formula & symmetry & method & result \\
\hline
LaAgMgFeO₆ & Pc, No. 7 & r²SCAN+U & Neel temperature 41 K; mean field temperature 61 K; Curie Weiss temperature -45 K; magnon bandwidth 9.0 meV; fastest magnon speed 5.3 km/s; slowest magnon speed 1.9 km/s \\
ordered Hf₁.₅Ti₀.₅Rh & P4mm, No. 99 & r2SCAN meta-GGA & interband ε2 (0.5 eV) 90; interband ε2 (0.75 eV) 43; interband ε2 (1 eV) 29; interband ε2 (1.25 eV) 23; interband ε2 (1.5 eV) 26; interband ε2 (2 eV) 27 \\